r2SCAN+rVV10 predicts that an O vacancy near the interface of amorphous SiO2 on monolayer MoS2 (4.5 Å into the amorphous SiO2 from interface 1, total charge +1, reaction: Si-H-Si → Si-Si + H on a nearby anion) (remark: one path at one site in one model; the products have a lower arrangement; not checked against measurements) has a barrier height for the reverse reaction of 1.50 eV and an energy of reaction (final minus initial state) of 0.57 eV.

r2SCAN+rVV10 predicts that 4H-SiC(000-1), with one H on each top C atom, after replacing 9.2 H per nm² by Cl (0.98 nm² cell) (remark: a rebuilt layer, which a real surface needn't reach; from a provisional projection; on the hexagonally stacked one of this polytype's two terraces) has a Cl-Si ICOHP (avg.), added Cl attached to 1 Si of -7.88 eV and an ICOBI-derived mean bond order of Cl–Si bonds formed by added Cl having 1 Si in the first coordination shell of 0.91.

HSE06 ΔSCF predicts that a Si atom (bonded to 1 H at 1.56 Å and 3 Si at 2.33 to 2.34 Å; bonded to the added H; 0.9 Å into the Si from the interface) at interstitial H (charge +1; at the interface) in a stack of coherent epitaxial Si0.5Ge0.5 film on Si(001) (remark: atoms' shifts narrowly missed their lab check; one small model of the interface; the frozen core made Si's shifts 12% too large in test molecules) has a Si 2p core-level shift (CLS) referenced to the same atom in the defect-free cell of 0.85 eV.

r2SCAN+rVV10 predicts that polar orthorhombic (Pca21) Hf0.5Zr0.5O2 with Tm on 12.5% of the cation sites and compensating vacancies on 3.12% of the O sites (stress-free, one quasi-random Hf14Zr14Tm4O62 cell) has a mean static dielectric constant at fixed strain of 24.1, a clamped static relative permittivity along a (long axis) of 20.2, a constant-strain static dielectric constant, b-axis component of 23.9 and a static dielectric constant parallel to the polarization axis c at constant strain of 28.1.

r2SCAN+rVV10//rev-vdW-DF2 gives the conversion of WBr5(g) + 5/3 (CH3)2NNH2(g) to W(s) + 5/3 CH3NCH2(g) + 5/6 N2(g) + 5 HBr(g) (remark: this method missed its lab check, putting depositions too far uphill) an electronic reaction energy ΔE_r of 2.22 eV, a ΔG_rxn (200 °C, each gas at 1 bar) of -1.79 eV, a ΔG_rxn (300 °C, each gas at 1 bar) of -2.47 eV and a ΔG_rxn (400 °C, each gas at 1 bar) of -3.15 eV.

PBEsol on HSE06 geometries gives the Ca–Ti complex (Ca(Ga)–Ti(Ga)) in monoclinic gallium(III) oxide (charge +1, spin 1/2, on the Ga site with 6 O at a mean 2.00 Å and the Ga site with 6 O at a mean 2.00 Å, about C1 symmetry, nucleus: Ga with 6 O at 1.93 to 2.07 Å, 2.07 Å from the atom with the most spin) an e²qQ/h for ⁶⁹Ga of 10.3 MHz and a Voronoi spin population of the atom of -0.004 electrons.

HISS gives Tc on Ti's site in rutile TiO2 in P42/mnm (net spin 2 μB at charge -1 and 3 μB at charge -2) (remark: depends on the cell's size) an offset ΔQ of the potential energy curve minima for charge states -1 and -2 of 1.34 amu^½ Å and a maximum atomic displacement between charge states -1 and -2 of 0.11 Å.

r2SCAN ΔSCF predicts that a Ga atom (with a share of the trapped electrons; neighbours O at 1.86, 1.87 and 1.88 Å; nearest metal Ga at 2.51 Å; 1.58 Å from the defect) at an O vacancy (charge 0; the missing O was bonded to 2 Ga and 1 Zn; nearest metals Ga at 1.6 Å, Ga at 1.8 Å, Zn at 2.5 Å, Zn at 3.0 Å and Zn at 3.4 Å) in amorphous Ga-Zn-O with Ga:Zn = 1:5 (remark: not checked against measurements; a learned potential made the glass) has a Ga 2p core-level binding energy shift relative to the Ga average in the defect-free film of -0.48 eV.